Simulation summary

At the r²SCAN level, CdAg2TiS4 in I-4, #82 shows a cell length a of 5.797 Å, a c lattice constant of 11.11 Å, a ρ_calc of 4.485 g/cc and an average nearest-neighbour interatomic distance of 2.381 Å.

At the r²SCAN level, ordered Mg0.5Cd0.5S0.5Se0.5 in Pmm2, #25 shows a cell length a of 4.173 Å, a lattice constant b of 4.193 Å, a c lattice constant of 5.867 Å, a ρ_calc of 4.007 g/cc and an average nearest-neighbour interatomic distance of 2.512 Å.

At the r²SCAN level, La2PdZnAs2O2 in P-4m2, #115 shows a cell length a of 4.107 Å, a c lattice constant of 8.917 Å, a ρ_calc of 6.972 g/cc, an average nearest-neighbour interatomic distance of 2.461 Å, a minimum first-shell distance around As of 2.538 Å and a longest center-to-vertex distance in the As coordination polyhedron of 2.538 Å.

At the r²SCAN level, YFe2Ga2C in P4/mmm, #123 shows a cell length a of 3.828 Å, a c lattice constant of 5.500 Å, a ρ_calc of 7.252 g/cc and an average nearest-neighbour interatomic distance of 2.225 Å.

According to r²SCAN, LiNbO3-type ZnTiO3 has a cell length a of 5.083 Å, a c lattice constant of 13.75 Å, a ρ_calc of 5.222 g/cc, an average nearest-neighbour interatomic distance of 1.889 Å, a minimum first-shell distance around O of 1.858 Å and a longest center-to-vertex distance in the O coordination polyhedron of 2.238 Å. Experimentally, it has a = 5.095, c = 13.718 Å (LiNbO3 type). Experimentally, ZnTiO3 (R-3) has a density of 5.12 g/cm³ (298 K).

At the HSE06 level, Cu2ZnSiSSe3 in Cm, #8 shows a cell length a of 7.699 Å, a lattice constant b of 7.766 Å, a c lattice constant of 6.710 Å, a ρ_calc of 4.923 g/cc, an average nearest-neighbour interatomic distance of 2.274 Å and a lattice angle β of the conventional cell of 124.6 deg.

According to r²SCAN, Ir2Rh3Al5 in P4/mmm, #123 has a cell length a of 2.984 Å, a c lattice constant of 14.92 Å, a ρ_calc of 10.35 g/cc and an average nearest-neighbour interatomic distance of 2.580 Å.

At the r²SCAN level, MoN in P63/mmc, #194 shows a cell length a of 2.845 Å, a c lattice constant of 11.39 Å, a ρ_calc of 9.142 g/cc and an average nearest-neighbour interatomic distance of 2.156 Å. In the lab, MoN (hexagonal) shows a density of 9.18 g/cm³ (theoretical density).

At the r²SCAN level, Ba2Zn2BiSbF2 in P4mm, #99 shows a cell length a of 4.486 Å, a c lattice constant of 9.806 Å, a ρ_calc of 6.514 g/cc and an average nearest-neighbour interatomic distance of 2.717 Å.

At the HSE06 level, FeRu3Ga12 in Amm2, #38 (+1.2% biaxial strain parallel to (001)) shows a cell length a of 6.725 Å, a lattice constant b of 9.144 Å, a c lattice constant of 9.002 Å, a ρ_calc of 7.174 g/cc, an average nearest-neighbour interatomic distance of 2.427 Å and a minimum first-shell distance around Ru of 2.397 Å.

According to r²SCAN, Ir2RhAl3 in Cmmm, #65 has a cell length a of 4.226 Å, a lattice constant b of 12.68 Å, a c lattice constant of 2.988 Å, a ρ_calc of 11.79 g/cc, an average nearest-neighbour interatomic distance of 2.582 Å and a minimum first-shell distance around Ir of 2.587 Å.

According to r²SCAN, Cd4ZnSTe4 in Cm has a cell length a of 14.81 Å, a lattice constant b of 4.476 Å, a c lattice constant of 10.93 Å, a ρ_calc of 5.561 g/cc, an average nearest-neighbour interatomic distance of 2.649 Å and a lattice angle β of the conventional cell of 119.3 deg.